| Formula | Space group | Case | Theory | Remark | Result |
|---|---|---|---|---|---|
| CuAu-ordered InGaSb2 | - | (112) facet | RPBE | relaxed again to a volume 9% larger than its try's | DFT (RPBE) adsorption energy for O* 0.66 eV; adsorption energy of CO calculated with the RPBE functional -0.08 eV; RPBE-calculated ΔE_ads(O) − ΔE_ads(CO) 0.74 eV |
| A15 Mo3Al | Pm-3n, cubic | (100) facet | RPBE | - | DFT (RPBE) adsorption energy for O* -1.46 eV; DFT (RPBE) adsorption energy for C* 1.40 eV; RPBE adsorption energy difference E_ads(C) − E_ads(O) 2.86 eV |